{"formula": "rock salt CaSe", "sg": "Fm-3m", "experiment": "density 3.82 g/cm³, cohesive energy 185 kcal/mol", "xc": "r²SCAN", "ρ_calc [g cm⁻³]": 3.78, "E_hull (compound itself excluded from the hull) [meV/atom]": -388, "cohesive energy per atom [eV/atom]": 4.63}
{"formula": "LaGe", "sg": "Cmcm", "xc": "r²SCAN", "ρ_calc [g cm⁻³]": 6.50, "E_hull (compound itself excluded from the hull) [meV/atom]": -11, "density of states at the Fermi level [per eV per atom]": 0.62}
{"formula": "AgCo6Y12", "sg": "Im-3", "xc": "r²SCAN", "ρ_calc [g cm⁻³]": 5.56, "E_hull (compound itself excluded from the hull) [meV/atom]": 32, "cohesive energy per atom [eV/atom]": 4.32, "density of states at the Fermi level [per eV per atom]": 0.84}
{"formula": "AuCa2N", "sg": "Cmcm", "xc": "r²SCAN", "ρ_calc [g cm⁻³]": 6.15, "E_hull (compound itself excluded from the hull) [meV/atom]": -38, "cohesive energy per atom [eV/atom]": 4.01, "density of states at the Fermi level [per eV per atom]": 0.08}
{"formula": "Li4Ni3Sn3Nb2O16", "sg": "Cm", "xc": "r2SCAN+U", "ρ_calc [g cm⁻³]": 5.38, "E_hull (compound itself excluded from the hull) [meV/atom]": 40}
{"formula": "Sn2Te5", "sg": "C2/m", "xc": "rev-vdW-DF2", "ρ_calc [g cm⁻³]": 6.00, "E_hull (compound itself excluded from the hull) [meV/atom]": 84, "density of states at the Fermi level [per eV per atom]": 0.03}
{"formula": "CdBeGe2P4", "sg": "I-4", "xc": "r²SCAN", "ρ_calc [g cm⁻³]": 4.08, "E_hull (compound itself excluded from the hull) [meV/atom]": 44, "cohesive energy per atom [eV/atom]": 3.48}
{"formula": "NiMn3Hf2", "sg": "R-3m", "xc": "r²SCAN", "ρ_calc [g cm⁻³]": 10.39, "E_hull (compound itself excluded from the hull) [meV/atom]": 13, "cohesive energy per atom [eV/atom]": 4.77, "density of states at the Fermi level [per eV per atom]": 0.66}
{"formula": "BaInPb", "sg": "Pnma", "xc": "r²SCAN", "ρ_calc [g cm⁻³]": 7.25, "E_hull (compound itself excluded from the hull) [meV/atom]": 39, "cohesive energy per atom [eV/atom]": 3.05, "density of states at the Fermi level [per eV per atom]": 0.26}
{"formula": "CaSb2F8", "sg": "C2/m", "xc": "r2SCAN+rVV10", "ρ_calc [g cm⁻³]": 4.24, "E_hull (compound itself excluded from the hull) [meV/atom]": 23, "cohesive energy per atom [eV/atom]": 4.33}
{"formula": "Ni12NbSb3", "sg": "P4/mmm", "xc": "r²SCAN", "ρ_calc [g cm⁻³]": 9.67, "E_hull (compound itself excluded from the hull) [meV/atom]": 38, "cohesive energy per atom [eV/atom]": 4.50, "density of states at the Fermi level [per eV per atom]": 0.63}
{"formula": "MnRhGe", "sg": "Ima2", "xc": "r²SCAN", "ρ_calc [g cm⁻³]": 8.68, "E_hull (compound itself excluded from the hull) [meV/atom]": -81, "cohesive energy per atom [eV/atom]": 4.71, "density of states at the Fermi level [per eV per atom]": 0.37}
{"formula": "Mn2Rb3F7", "sg": "I4/mmm", "xc": "r2SCAN+U", "ρ_calc [g cm⁻³]": 4.13, "E_hull (compound itself excluded from the hull) [meV/atom]": 0}
{"formula": "Ba3Si2As4", "sg": "C2/c", "xc": "r²SCAN", "ρ_calc [g cm⁻³]": 4.61, "E_hull (compound itself excluded from the hull) [meV/atom]": -14, "cohesive energy per atom [eV/atom]": 3.98}
{"formula": "ordered Ba0.5Sr1.5YOsO6", "sg": "Pn-3", "xc": "r²SCAN", "ρ_calc [g cm⁻³]": 6.80, "E_hull (compound itself excluded from the hull) [meV/atom]": 9, "cohesive energy per atom [eV/atom]": 6.05}
{"formula": "PbSb2O6-type SrSb2O6", "xc": "r²SCAN", "ρ_calc [g cm⁻³]": 5.41, "E_hull (compound itself excluded from the hull) [meV/atom]": -105, "cohesive energy per atom [eV/atom]": 4.71}
{"formula": "Al2S3", "sg": "Cc", "experiment": "Al2S3 (P61): cohesive energy 4.59 eV per atom (heats of formation); Al2S3 (wurtzite, P63mc): density 2.55 g/cm³", "xc": "r2SCAN+rVV10", "ρ_calc [g cm⁻³]": 2.33, "cohesive energy per atom [eV/atom]": 4.59}
{"formula": "YFe3", "sg": "R-3m", "xc": "r²SCAN", "ρ_calc [g cm⁻³]": 6.75, "E_hull (compound itself excluded from the hull) [meV/atom]": 28, "cohesive energy per atom [eV/atom]": 4.52, "density of states at the Fermi level [per eV per atom]": 0.58}
{"formula": "Bi2Hg4Rb3", "sg": "C2/m", "xc": "GGA-PBEsol", "ρ_calc [g cm⁻³]": 7.34, "E_hull (compound itself excluded from the hull) [meV/atom]": -10, "density of states at the Fermi level [per eV per atom]": 0.10}
{"formula": "rhombohedral perovskite AlBiO3", "experiment": "density 8.201 g/cm³ (perovskite, from unit-cell volume)", "xc": "r2SCAN+rVV10", "ρ_calc [g cm⁻³]": 8.59, "E_hull (compound itself excluded from the hull) [meV/atom]": 29, "cohesive energy per atom [eV/atom]": 5.29}
{"formula": "FeKF4", "sg": "Cmcm", "xc": "r2SCAN+U", "ρ_calc [g cm⁻³]": 3.10, "E_hull (compound itself excluded from the hull) [meV/atom]": -13}
{"formula": "Al4NiEr", "sg": "Cmcm", "xc": "r²SCAN", "ρ_calc [g cm⁻³]": 5.51, "E_hull (compound itself excluded from the hull) [meV/atom]": -1, "density of states at the Fermi level [per eV per atom]": 0.31}
{"formula": "Cu5Bi2B4O14", "sg": "P-1", "xc": "r2SCAN+U", "ρ_calc [g cm⁻³]": 5.61, "E_hull (compound itself excluded from the hull) [meV/atom]": 13}
{"formula": "CdMnTe2", "sg": "R3m", "xc": "r2SCAN+rVV10", "ρ_calc [g cm⁻³]": 5.36, "E_hull (compound itself excluded from the hull) [meV/atom]": 20, "cohesive energy per atom [eV/atom]": 2.97}
{"formula": "cubic ZnSe", "experiment": "density 5.26 g/cm³ (cubic), cohesive energy 119.2 kcal/mol, or 2.585 eV per atom (atomization energy per formula unit)", "xc": "r²SCAN", "ρ_calc [g cm⁻³]": 5.27, "E_hull (compound itself excluded from the hull) [meV/atom]": -527, "cohesive energy per atom [eV/atom]": 2.85}
{"formula": "Co3(AsO4)2·8H2O", "sg": "C2/m", "experiment": "density 3.12 g/cm³ (erythrite)", "xc": "r2SCAN+U+rVV10", "ρ_calc [g cm⁻³]": 3.27, "E_hull (compound itself excluded from the hull) [meV/atom]": -20}
{"formula": "ScSeS", "sg": "Pnma", "xc": "r2SCAN+rVV10", "ρ_calc [g cm⁻³]": 3.71, "E_hull (compound itself excluded from the hull) [meV/atom]": 138, "cohesive energy per atom [eV/atom]": 4.96}
{"formula": "PdNb2Se6", "sg": "C2/m", "xc": "r²SCAN", "ρ_calc [g cm⁻³]": 6.05, "E_hull (compound itself excluded from the hull) [meV/atom]": -2, "cohesive energy per atom [eV/atom]": 4.38, "density of states at the Fermi level [per eV per atom]": 0.17}
{"formula": "Ni20Zr6P13", "sg": "P-6", "xc": "r²SCAN", "ρ_calc [g cm⁻³]": 7.31, "E_hull (compound itself excluded from the hull) [meV/atom]": -36, "cohesive energy per atom [eV/atom]": 5.33, "density of states at the Fermi level [per eV per atom]": 0.46}
{"formula": "Ag5Se3", "sg": "P-1", "xc": "r²SCAN", "ρ_calc [g cm⁻³]": 7.46, "E_hull (compound itself excluded from the hull) [meV/atom]": 46, "cohesive energy per atom [eV/atom]": 2.82, "density of states at the Fermi level [per eV per atom]": 0.32}
{"formula": "Au2Rb3Br", "sg": "P4/mmm", "xc": "r²SCAN", "ρ_calc [g cm⁻³]": 5.81, "cohesive energy per atom [eV/atom]": 2.59}
{"formula": "Ga3ZrY", "sg": "Cmcm", "xc": "r²SCAN", "ρ_calc [g cm⁻³]": 6.43, "E_hull (compound itself excluded from the hull) [meV/atom]": 28, "cohesive energy per atom [eV/atom]": 4.39, "density of states at the Fermi level [per eV per atom]": 0.39}